| Formula | Symmetry | System | Functional | Remark | Ionization energy [eV] |
|---|---|---|---|---|---|
| Al7GaTe4Se4 | - | sheet | DFT-PBE | - | 5.15 |
| BiSbSeTe2 | R3m | sheet, 3 layers | PBE+D3(BJ) | doubtful | 4.76 |
| alpha-PbO2-type GeO2(001) surface | Pbcn, no. 60 | 4.8 Å thick film | DFT-PBEsol | - | 8.31 |
| β-Si3N4(0001) surface | - | 4.4 Å thick film | vdW-DF-cx | - | 5.83 |